DFT results

Formula & Symmetry & System & Functional & Result \\
\hline
(010)-oriented double perovskite La2NiMnO6 surface & P21/c & outermost layer 2 O, subsurface La2NiMnO2 & r2SCAN+U & outward shift δz of outer O atoms with respect to mid-slab -0.26 Å \\
(001)-oriented NiRh2Se4 surface & C2/m & outermost layer a half-occupied layer of Se, subsurface a half-occupied layer of Ni, a half-occupied layer of Se and Rh & r2SCAN & outward shift δz of outer Se atoms with respect to mid-slab -0.02 Å \\
(010)-oriented ScAlTe3 surface & Ama2 & outermost layer Te, subsurface Te and Al & r2SCAN+rVV10 & outward shift δz of outer Te atoms with respect to mid-slab 0.02 Å \\
(103)-oriented ScZr2N2 surface & Immm & outermost layer ScZr2N2, subsurface ScZr2N2 & r2SCAN & outward shift δz of outer Zr atoms with respect to mid-slab -0.07 Å; outward shift δz of outer N atoms with respect to mid-slab 0.07 Å; outward shift δz of outer Sc atoms with respect to mid-slab -0.13 Å \\
(131)-oriented V2FePt3 surface & Cmmm & outermost layer V2FePt3, subsurface V2FePt3 & r2SCAN & outward shift δz of outer V atoms with respect to mid-slab -0.01 Å; outward shift δz of outer Pt atoms with respect to mid-slab -0.04 Å; outward shift δz of outer Fe atoms with respect to mid-slab -0.10 Å \\
(0001)-oriented Ca2Zn6Ga surface & P-3m1 & outermost layer a half-occupied layer of Ga, subsurface Ca & r2SCAN & outward shift δz of outer Ga atoms with respect to mid-slab -1.01 Å \\
Ti4NiPd & P4/mmm & (101) surface, ending in 2 Ti over NiPd & r2SCAN & outward shift δz of outer Ti atoms with respect to mid-slab -0.14 Å \\
(001)-oriented La6SbP2Se3 surface & C2/m & outermost layer a half-occupied layer of Sb, subsurface La & r2SCAN+rVV10 & outward shift δz of outer Sb atoms with respect to mid-slab 0.17 Å \\
(101)-oriented Nd4Ni3O8 surface & I4/mmm & outermost layer a half-occupied layer of O, subsurface Nd, O, Nd, O and NiO & r2SCAN+U & outward shift δz of outer O atoms with respect to mid-slab -0.04 Å \\
(001)-oriented AgCuPO4 surface & Pbca & outermost layer Cu, subsurface 2 O & r2SCAN & outward shift δz of outer Cu atoms with respect to mid-slab -0.72 Å \\
(103)-oriented La2BiO2 surface & I4/mmm & outermost layer O, subsurface La2Bi & r2SCAN & outward shift δz of outer O atoms with respect to mid-slab -0.01 Å \\
(001)-oriented Sr2InTaO6 surface & C2/m & outermost layer a half-occupied layer of In, subsurface O & r2SCAN & outward shift δz of outer In atoms with respect to mid-slab -0.64 Å \\
(100)-oriented K4Fe2O5 surface & P21/c & outermost layer K, subsurface O & r2SCAN+U & outward shift δz of outer K atoms with respect to mid-slab -0.04 Å \\
(001)-oriented Ag2Ni2TeO6 surface & C2/m & outermost layer a half-occupied layer of Ag, subsurface 3 O & r2SCAN+U & outward shift δz of outer Ag atoms with respect to mid-slab -0.29 Å \\
(110)-oriented LaPtO3 surface & Pbcm & outermost layer 2 O, subsurface La & r2SCAN & outward shift δz of outer O atoms with respect to mid-slab 0.01 Å \\
(10-11)-oriented Ti2InN surface & P63/mmc & outermost layer a half-occupied layer of N, subsurface In & r2SCAN & outward shift δz of outer N atoms with respect to mid-slab -0.26 Å \\
Sr2ZnRuO6 & C2/m & (20-1) surface, ending in half a plane of Zn over SrO2 & r2SCAN & outward shift δz of outer Zn atoms with respect to mid-slab -0.61 Å \\
Ge8Se7S & P-1 & (-112) surface, ending in Se3S over 4 Se & r2SCAN+rVV10 & outward shift δz of outer Se atoms with respect to mid-slab 0.05 Å; outward shift δz of outer S atoms with respect to mid-slab -0.10 Å \\
(010)-oriented RuSbAs surface & Pmn21 & outermost layer As, subsurface Ru & r2SCAN & outward shift δz of outer As atoms with respect to mid-slab 0.01 Å \\
(10-12)-oriented MnPdTeO6 surface & P-31c & outermost layer 2 O, subsurface 2 O and PdTe & r2SCAN+U & outward shift δz of outer O atoms with respect to mid-slab -0.01 Å \\
(100)-oriented Sr7GeN6 surface & Pbcn & outermost layer Sr, subsurface Sr and N & r2SCAN & outward shift δz of outer Sr atoms with respect to mid-slab -0.10 Å \\
(10-12)-oriented Y3As2Te surface & P-3m1 & outermost layer Y, subsurface YAs2Te & r2SCAN+rVV10 & outward shift δz of outer Y atoms with respect to mid-slab -0.21 Å \\
(100)-oriented BaAg2O2 surface & I41/amd & outermost layer a half-occupied layer of Ag, subsurface BaAgO2 & r2SCAN & outward shift δz of outer Ag atoms with respect to mid-slab -0.68 Å \\
(100)-oriented BaCu2Si2O7 surface & Pnma & outermost layer O, subsurface a half-occupied layer of Ba2Si4, 2 O and 2 O & r2SCAN & outward shift δz of outer O atoms with respect to mid-slab -1.64 Å \\
CrNb2Se4 & C2/m & (20-1) surface, ending in Se over Se and Nb & r2SCAN & outward shift δz of outer Se atoms with respect to mid-slab -0.01 Å \\
(110)-oriented Lu2Ni3B6 surface & Cmmm & outermost layer 2 B, subsurface Lu & r2SCAN & outward shift δz of outer B atoms with respect to mid-slab -0.12 Å \\
(110)-oriented L12 PtCu3 surface & - & outermost layer a half-occupied layer of PtCu, subsurface 2 Cu & r2SCAN & outward shift δz of outer Pt atoms with respect to mid-slab -0.15 Å; outward shift δz of outer Cu atoms with respect to mid-slab -0.16 Å \\
(100)-oriented Mn2Sn3O8 surface & C2/m & outermost layer Mn, subsurface 2 O & r2SCAN+U & outward shift δz of outer Mn atoms with respect to mid-slab -0.52 Å \\
(011)-oriented SrYCuSe2S surface & Cmcm & outermost layer Cu, subsurface Se & r2SCAN & outward shift δz of outer Cu atoms with respect to mid-slab -0.36 Å \\
(101)-oriented SnSbSe3 surface & P21/m & outermost layer Sb, subsurface Se & r2SCAN+rVV10 & outward shift δz of outer Sb atoms with respect to mid-slab -0.14 Å \\
(101)-oriented SmCoGa5 surface & P4/mmm & outermost layer a half-occupied layer of Sm, subsurface Ga & r2SCAN & outward shift δz of outer Sm atoms with respect to mid-slab -0.03 Å \\
(11-20)-oriented La3AgSiS7 surface & P63 & outermost layer La, subsurface S, La and 2 S & r2SCAN & outward shift δz of outer La atoms with respect to mid-slab -0.36 Å \\